First-principles data

At the DFT-r2SCAN level, HfZrAu intermetallic [I4mm, no. 107] shows an interband contribution to ε2 at 0.5 eV of 40, an interband contribution to ε2 at 0.75 eV of 47, an interband contribution to ε2 at 1 eV of 36, an interband contribution to ε2 at 1.25 eV of 26, an interband contribution to ε2 at 1.5 eV of 29 and an interband contribution to ε2 at 2 eV of 23. At the DFT-r2SCAN level, Mg2RhAg2 intermetallic [Cmmm, no. 65] shows an interband contribution to ε2 at 0.5 eV of 41, an interband contribution to ε2 at 0.75 eV of 38, an interband contribution to ε2 at 1 eV of 39, an interband contribution to ε2 at 1.25 eV of 28, an interband contribution to ε2 at 1.5 eV of 19 and an interband contribution to ε2 at 2 eV of 12. According to DFT-r2SCAN, ScTi2Ru intermetallic [Immm, no. 71] has an interband contribution to ε2 at 0.5 eV of 47, an interband contribution to ε2 at 0.75 eV of 32, an interband contribution to ε2 at 1 eV of 29, an interband contribution to ε2 at 1.25 eV of 21, an interband contribution to ε2 at 1.5 eV of 25 and an interband contribution to ε2 at 2 eV of 29. According to r²SCAN+rVV10, La4AsPS2 [P2/m] has an interband contribution to ε2 at 3 eV of 5.4 and an interband contribution to ε2 at 5 eV of 6.9. According to DFT-r2SCAN, Mg8PtCu2 intermetallic [C2/m, no. 12] has an interband contribution to ε2 at 3 eV of 6.4 and an interband contribution to ε2 at 5 eV of 2.2. At the DFT-r2SCAN level, yttrium palladium platinum silicide (YPdPt2Si2) [P-3m1, no. 164] shows an interband contribution to ε2 at 0.5 eV of 32, an interband contribution to ε2 at 0.75 eV of 25, an interband contribution to ε2 at 1 eV of 32, an interband contribution to ε2 at 1.25 eV of 30, an interband contribution to ε2 at 1.5 eV of 22 and an interband contribution to ε2 at 2 eV of 11. According to r²SCAN+rVV10, indium gallium telluride (InGa2Te4) [P-42m, no. 111] has an interband contribution to ε2 at 3 eV of 9.2 and an interband contribution to ε2 at 5 eV of 12. At the DFT-r2SCAN level, Zr6Ru7Ga16 intermetallic [Fm-3m, no. 225] shows an interband contribution to ε2 at 3 eV of 9.4 and an interband contribution to ε2 at 5 eV of 10. At the DFT-r2SCAN level, YMg2Ga6 intermetallic [P6/mmm, no. 191] shows an interband contribution to ε2 at 0.5 eV of 65, an interband contribution to ε2 at 0.75 eV of 45, an interband contribution to ε2 at 1 eV of 48, an interband contribution to ε2 at 1.25 eV of 35, an interband contribution to ε2 at 1.5 eV of 37 and an interband contribution to ε2 at 2 eV of 29. At the DFT-r2SCAN level, Sc3NiRu2Ga3 intermetallic [P-62m, no. 189] shows an interband contribution to ε2 at 0.5 eV of 84, an interband contribution to ε2 at 0.75 eV of 72, an interband contribution to ε2 at 1 eV of 47, an interband contribution to ε2 at 1.25 eV of 27, an interband contribution to ε2 at 1.5 eV of 19 and an interband contribution to ε2 at 2 eV of 18. According to DFT-r2SCAN, Ca2GeIr4P3 [P-4m2, no. 115] has an interband contribution to ε2 at 0.5 eV of 40, an interband contribution to ε2 at 0.75 eV of 39, an interband contribution to ε2 at 1 eV of 42, an interband contribution to ε2 at 1.25 eV of 35, an interband contribution to ε2 at 1.5 eV of 22 and an interband contribution to ε2 at 2 eV of 14. At the DFT-r2SCAN level, Ni3GaAl2 intermetallic [P4/mmm, no. 123] shows an interband contribution to ε2 at 0.5 eV of 9.0, an interband contribution to ε2 at 0.75 eV of 2.9, an interband contribution to ε2 at 1 eV of 2.0, an interband contribution to ε2 at 1.25 eV of 3.7, an interband contribution to ε2 at 1.5 eV of 4.2 and an interband contribution to ε2 at 2 eV of 6.4. According to DFT-r2SCAN, AsGaN2Zr4 [P-6m2, no. 187] has an interband contribution to ε2 at 0.5 eV of 56, an interband contribution to ε2 at 0.75 eV of 43, an interband contribution to ε2 at 1 eV of 35, an interband contribution to ε2 at 1.25 eV of 26, an interband contribution to ε2 at 1.5 eV of 24 and an interband contribution to ε2 at 2 eV of 21. At the DFT-r2SCAN level, thulium nickel silicide (TmNiSi2) [Cmcm, no. 63] shows an interband contribution to ε2 at 3 eV of 14 and an interband contribution to ε2 at 5 eV of 9.6. At the DFT-r2SCAN level, Pt6CuAl5 intermetallic [Immm, no. 71] shows an interband contribution to ε2 at 0.5 eV of 107, an interband contribution to ε2 at 0.75 eV of 52, an interband contribution to ε2 at 1 eV of 27, an interband contribution to ε2 at 1.25 eV of 15, an interband contribution to ε2 at 1.5 eV of 11 and an interband contribution to ε2 at 2 eV of 8.6. At the DFT-r2SCAN level, PSe5Zr4 [C2/m, no. 12] shows an interband contribution to ε2 at 3 eV of 7.4 and an interband contribution to ε2 at 5 eV of 8.5. According to DFT-r2SCAN, lanthanum rhodium silver germanide (La2Rh3AgGe4) [P-4m2, no. 115] has an interband contribution to ε2 at 0.5 eV of 91, an interband contribution to ε2 at 0.75 eV of 61, an interband contribution to ε2 at 1 eV of 33, an interband contribution to ε2 at 1.25 eV of 23, an interband contribution to ε2 at 1.5 eV of 14 and an interband contribution to ε2 at 2 eV of 10. According to DFT-r2SCAN, strontium rhodium boride (Sr5Rh14B10) [Fmmm, no. 69] has an interband contribution to ε2 at 3 eV of 11 and an interband contribution to ε2 at 5 eV of 7.2. According to DFT-r2SCAN, Zr4PdAg intermetallic [Cmmm, no. 65] has an interband contribution to ε2 at 0.5 eV of 39, an interband contribution to ε2 at 0.75 eV of 54, an interband contribution to ε2 at 1 eV of 37, an interband contribution to ε2 at 1.25 eV of 31, an interband contribution to ε2 at 1.5 eV of 32 and an interband contribution to ε2 at 2 eV of 29. At the DFT-r2SCAN level, V4Mn3Fe intermetallic [Pmmm, no. 47] shows an interband contribution to ε2 at 3 eV of 23 and an interband contribution to ε2 at 5 eV of 9.7. According to DFT-r2SCAN, Sc2RhAl intermetallic [P4/mmm, no. 123] has an interband contribution to ε2 at 3 eV of 11 and an interband contribution to ε2 at 5 eV of 10. At the DFT-r2SCAN level, Ca3Mg7Au4 intermetallic [C2/m, no. 12] shows an interband contribution to ε2 at 0.5 eV of 119, an interband contribution to ε2 at 0.75 eV of 76, an interband contribution to ε2 at 1 eV of 46, an interband contribution to ε2 at 1.25 eV of 28, an interband contribution to ε2 at 1.5 eV of 18 and an interband contribution to ε2 at 2 eV of 10. At the DFT-r2SCAN level, calcium iridium aluminum silicide (CaIrAlSi2) [I-4m2, no. 119] shows an interband contribution to ε2 at 3 eV of 13 and an interband contribution to ε2 at 5 eV of 9.2. According to DFT-r2SCAN, VMnAl intermetallic [P4/nmm, no. 129] has an interband contribution to ε2 at 0.5 eV of 45, an interband contribution to ε2 at 0.75 eV of 42, an interband contribution to ε2 at 1 eV of 23, an interband contribution to ε2 at 1.25 eV of 23, an interband contribution to ε2 at 1.5 eV of 23 and an interband contribution to ε2 at 2 eV of 25. According to DFT-r2SCAN, MgPdAg2 intermetallic [P4/mmm, no. 123] has an interband contribution to ε2 at 3 eV of 8.3 and an interband contribution to ε2 at 5 eV of 3.8. According to DFT-r2SCAN, MgIn5 intermetallic [Cmmm, no. 65] has an interband contribution to ε2 at 0.5 eV of 206, an interband contribution to ε2 at 0.75 eV of 131, an interband contribution to ε2 at 1 eV of 78, an interband contribution to ε2 at 1.25 eV of 55, an interband contribution to ε2 at 1.5 eV of 30 and an interband contribution to ε2 at 2 eV of 14. According to DFT-r2SCAN, Ti3Mo2Pd intermetallic [P4/mmm, no. 123] has an interband contribution to ε2 at 0.5 eV of 100, an interband contribution to ε2 at 0.75 eV of 75, an interband contribution to ε2 at 1 eV of 59, an interband contribution to ε2 at 1.25 eV of 37, an interband contribution to ε2 at 1.5 eV of 32 and an interband contribution to ε2 at 2 eV of 22. At the DFT-r2SCAN level, gold gallium tin antimonide (Au4GaSn2Sb) [P2/m, no. 10] shows an interband contribution to ε2 at 0.5 eV of 112, an interband contribution to ε2 at 0.75 eV of 47, an interband contribution to ε2 at 1 eV of 33, an interband contribution to ε2 at 1.25 eV of 23, an interband contribution to ε2 at 1.5 eV of 21 and an interband contribution to ε2 at 2 eV of 22. At the DFT-r2SCAN level, Ni5Zn3 [Cmmm] shows an interband contribution to ε2 at 0.5 eV of 99, an interband contribution to ε2 at 0.75 eV of 65, an interband contribution to ε2 at 1 eV of 46, an interband contribution to ε2 at 1.25 eV of 38, an interband contribution to ε2 at 1.5 eV of 27 and an interband contribution to ε2 at 2 eV of 17. At the DFT-r2SCAN level, ordered RuSn0.5Ge0.5 [P4/mmm, no. 123] shows an interband contribution to ε2 at 0.5 eV of 59, an interband contribution to ε2 at 0.75 eV of 25, an interband contribution to ε2 at 1 eV of 18, an interband contribution to ε2 at 1.25 eV of 19, an interband contribution to ε2 at 1.5 eV of 17 and an interband contribution to ε2 at 2 eV of 19. At the DFT-r2SCAN level, yttrium tin germanide (YSnGe2) [P4/mmm, no. 123] shows an interband contribution to ε2 at 0.5 eV of 93, an interband contribution to ε2 at 0.75 eV of 88, an interband contribution to ε2 at 1 eV of 50, an interband contribution to ε2 at 1.25 eV of 33, an interband contribution to ε2 at 1.5 eV of 28 and an interband contribution to ε2 at 2 eV of 23. At the DFT-r2SCAN level, CoPt3 intermetallic [P4/mmm, no. 123] shows an interband contribution to ε2 at 0.5 eV of 95, an interband contribution to ε2 at 0.75 eV of 75, an interband contribution to ε2 at 1 eV of 52, an interband contribution to ε2 at 1.25 eV of 40, an interband contribution to ε2 at 1.5 eV of 32 and an interband contribution to ε2 at 2 eV of 24.